Simulation summary

Task: estimate the r2SCAN+rVV10 with HSE06 band edges result for the N_Te defect in HgZn3Te4 (Pmn2_1) (4b position, fractional coordinates 0.24, 0.66, 0.36, optimal growth conditions for forming the defect).
Answer: formation energy with Fermi level at valence band top (charge +1) 3.94 eV, formation energy with Fermi level at valence band top (charge 0) 3.48 eV and formation energy with Fermi level at valence band top (charge -1) 3.52 eV

Task: estimate the r2SCAN with HSE06 band edges result for the Ga_Ta defect in strontium gallium tantalate (I4/m) (under the most favorable growth conditions for the defect) (remark: further charges may be stable).
Answer: formation energy with Fermi level at valence band top (charge -1) 3.63 eV and formation energy with Fermi level at valence band top (charge -2) 4.85 eV

Q: What does r2SCAN+rVV10 with HSE06 band edges give for the H_i defect in Ag2CdSnSe3S (Cm) (under the most favorable growth conditions for the defect)?
A: The formation energy with Fermi level at valence band top (charge +1) is 0.69 eV, the formation energy with Fermi level at valence band top (charge 0) is 1.50 eV and the formation energy with Fermi level at valence band top (charge -1) is 2.73 eV.

Q: What does r2SCAN with HSE06 band edges give for the Li_Mg defect in B1 magnesium sulfide (under the most favorable growth conditions for the defect) (remark: further charges may be stable)?
A: The formation energy with Fermi level at valence band top (charge 0) is 0.97 eV and the formation energy with Fermi level at valence band top (charge -1) is 1.50 eV.

Task: estimate the r2SCAN with HSE06 band edges result for Ba on Ge's site in zinc-blende GeSi (F-43m) (in the growth that favours it most) (remark: further charges may be stable).
Answer: formation energy with Fermi level at valence band top (charge 0) 5.05 eV, formation energy with Fermi level at valence band top (charge -1) 5.71 eV and formation energy with Fermi level at valence band top (charge -2) 6.70 eV

Task: estimate the r2SCAN with HSE06 band edges result for the V_O defect in dolomite-type MgSn(BO3)2 (under the most favorable growth conditions for the defect) (remark: further charges may be stable).
Answer: formation energy with Fermi level at valence band top (charge +2) -2.91 eV, formation energy with Fermi level at valence band top (charge +1) 0.12 eV and formation energy with Fermi level at valence band top (charge 0) 2.75 eV

Task: estimate the r2SCAN with HSE06 band edges result for the Cl_O defect in CaTa2O(P4O13)(P2O7) (C2/m) (4i site at (0.28, 0, 0.46), under the growth conditions most favorable for the defect) (remark: further charges may be stable).
Answer: formation energy with Fermi level at valence band top (charge +1) -3.29 eV and formation energy with Fermi level at valence band top (charge 0) 0.35 eV

Task: estimate the r2SCAN with HSE06 band edges result for the La_Ba defect in Ba2Si5N8 (Pmn2_1) (lattice site 2a (0 0.12 0), growth environment most favourable for its incorporation) (remark: further charges may be stable).
Answer: formation energy with Fermi level at valence band top (charge +1) -2.28 eV

Q: What does r2SCAN with HSE06 band edges give for the Si_B defect in Cs3B6H12Se4Br (P6_3mc) (6c site (0.44, 0.56, 0.67), in equilibrium with the host's decomposition products)?
A: The formation energy with Fermi level at valence band top (charge +1) is -0.04 eV, the formation energy with Fermi level at valence band top (charge 0) is 3.25 eV and the formation energy with Fermi level at valence band top (charge -1) is 6.26 eV.

Task: estimate the r2SCAN with HSE06 band edges result for Y on Ca's site in CaF2 (Pnma) (in the growth that favours it most).
Answer: formation energy with Fermi level at valence band top (charge +1) -7.42 eV, formation energy with Fermi level at valence band top (charge 0) 1.76 eV, formation energy with Fermi level at valence band top (charge -1) 11.19 eV, formation energy with Fermi level at valence band top (charge -2) 21.02 eV and formation energy with Fermi level at valence band top (charge -3) 31.16 eV

Q: What does r2SCAN with HSE06 band edges give for interstitial S in Ag7TaS6 (Pc) (in the growth that favours it most)?
A: The formation energy with Fermi level at valence band top (charge +2) is 0.99 eV, the formation energy with Fermi level at valence band top (charge 0) is 0.67 eV, the formation energy with Fermi level at valence band top (charge -1) is 2.73 eV and the formation energy with Fermi level at valence band top (charge -2) is 4.24 eV.

Task: estimate the r2SCAN+rVV10 with HSE06 band edges result for the Sr_Sc defect in Sr3ScP3 (P2_1/c) (under the most favorable growth conditions for the defect) (remark: further charges may be stable).
Answer: formation energy with Fermi level at valence band top (charge +3) 0.57 eV, formation energy with Fermi level at valence band top (charge +2) 1.52 eV, formation energy with Fermi level at valence band top (charge +1) 2.61 eV and formation energy with Fermi level at valence band top (charge -1) 2.89 eV

Task: estimate the r2SCAN with HSE06 band edges result for the V_P defect in In3AlP4 (P-43m) (under the most favorable growth conditions for the defect) (remark: further charges may be stable).
Answer: formation energy with Fermi level at valence band top (charge +3) 0.89 eV, formation energy with Fermi level at valence band top (charge +2) 1.26 eV, formation energy with Fermi level at valence band top (charge +1) 1.34 eV, formation energy with Fermi level at valence band top (charge 0) 2.58 eV, formation energy with Fermi level at valence band top (charge -1) 3.81 eV and formation energy with Fermi level at valence band top (charge -2) 5.95 eV

Task: estimate the r2SCAN with HSE06 band edges result for the S_P defect in pyrite-type platinum diphosphide (under the most favorable growth conditions for the defect) (remark: further charges may be stable).
Answer: formation energy with Fermi level at valence band top (charge +1) -0.54 eV and formation energy with Fermi level at valence band top (charge 0) 0.97 eV

Task: estimate the r2SCAN with HSE06 band edges result for interstitial H in AgCu2PS4 (Pmn21) (in the growth that favours it most).
Answer: formation energy with Fermi level at valence band top (charge +1) 1.05 eV, formation energy with Fermi level at valence band top (charge 0) 2.50 eV and formation energy with Fermi level at valence band top (charge -1) 3.06 eV

Q: What does r2SCAN with HSE06 band edges give for Cl on O's site in beta-Ca2SiO4 (P21/c) (site 4e at 0.15 0.17 0.14, in the growth that favours it most)?
A: The formation energy with Fermi level at valence band top (charge +1) is -1.81 eV.